{"compound": "MgCdSe2", "space_group": "P-4m2", "system": "Li dopant on a Mg site", "method": "r2SCAN+rVV10 with HSE06 band edges", "remark": "further charges may be stable", "zero-phonon energy for electron capture at a centre of charge 0 [eV]": 1.87, "E_rel (e⁻ capture at q = 0) [eV]": 0.47, "average phonon energy for electron capture in charge state 0 [meV]": 25, "lower limit on the Huang–Rhys factor for electron capture by a center of charge 0": 19.1, "classical NMP barrier (e⁻ capture, initial charge state 0) [eV]": 1.03, "emission peak energy for radiative electron capture in charge state 0 [eV]": 1.40}